DFT results

Compound	Space group	System	Method	Remark	Result
Fe$_{2}$YbGe$_{2}$	I4/mmm	AFM stacking of FM (110) layers	DFT-r2SCAN	doubtful	density ρ 8.516 g/cc; average nearest-neighbour interatomic distance 2.545 Å
Ga4NP2As	Pmm2	-	DFT-HSE06	-	density ρ 4.864 g/cc; average nearest-neighbour interatomic distance 2.253 Å; cell parameter a 3.746 Å; lattice parameter b 3.745 Å; lattice constant c 10.46 Å; avg. 1NN shell distance (Ga site) 2.266 Å
Cu$_{2}$Ba$_{2}$PAs	P$\bar{6}$m2	-	DFT-r2SCAN	-	density ρ 5.796 g/cc; average nearest-neighbour interatomic distance 2.760 Å; cell parameter a 4.269 Å; lattice constant c 9.214 Å; mean Ba-site bond distance (CN = 12) 3.374 Å
Zr$_{8}$Y	P6/mmm	-	DFT-r2SCAN	-	density ρ 6.306 g/cc; average nearest-neighbour interatomic distance 2.941 Å; cell parameter a 8.807 Å; lattice constant c 3.209 Å; mean Y-site bond distance (CN = 14) 3.375 Å
TiSc$_{3}$O	Pm$\bar{3}$m	-	DFT-r2SCAN	not the ground state	density ρ 3.690 g/cc; average nearest-neighbour interatomic distance 2.421 Å; cell parameter a 4.472 Å; mean Ti-site bond distance (CN = 12) 3.162 Å
VB4	Immm	-	DFT-r2SCAN	-	density ρ 3.995 g/cc; average nearest-neighbour interatomic distance 1.843 Å; cell parameter a 2.904 Å; lattice parameter b 4.852 Å; lattice constant c 5.558 Å; mean V-site bond distance (CN = 12) 2.207 Å
CuSe$_{2}$F	C222$_{1}$	-	DFT-PBEsol	-	density ρ 5.694 g/cc; average nearest-neighbour interatomic distance 2.143 Å; lattice parameter b 7.743 Å; lattice constant c 5.538 Å; avg. 1NN shell distance (Se site) 2.255 Å
SnZrPtSe$_{6}$	P$\bar{3}$1m	-	r²SCAN+rVV10	-	density ρ 6.528 g/cc; average nearest-neighbour interatomic distance 2.621 Å; cell parameter a 6.537 Å; lattice constant c 12.08 Å